Calculated properties

Sc2InN3 (P-3m1) / hybrid DFT (HSE06) (remark: doubtful: it includes the strain energy of another functional's geometry) / energy relative to the C2/m order with 50% unlike pairs: -9.135 meV/atom